Computed values

LAK on r2SCAN geometries gives an O atom (bonded to 2 Ga and 1 Zn; to 1 In, 2 Ga and 2 Zn without the defect; 2.36 Å from the defect) at an O vacancy holding one H (charge +1; as H on metal; the missing O was bonded to 1 In and 3 Ga; nearest metals Ga at 2.0 Å, Ga at 2.3 Å, Ga at 2.4 Å, In at 2.5 Å and Ga at 3.7 Å) in amorphous form of InGaZnO4 (remark: such values missed their lab check; a learned potential made the glass) a quadrupole coupling C_Q of ¹⁷O of 4.17 MHz.